Mg2ZnSSe2 (space group Cmc21), (100) surface, 12.3 Å film; hybrid DFT (HSE06); surface energy: 0.48 J/m2
rhombohedral ordered Cs0.8K0.2H(11-20) surface (space group R-3m), 4.3 Å slab; DFT (LDA); surface energy: 0.28 J/m2